{"formula": "rhombohedral Si4GeSn3", "sg": "R3m", "case": "(0001) in-plane biaxial strain of +1.6%", "xc": "GFN1-xTB (tight binding)", "atomic volume [Å^3/atom]": 26.5}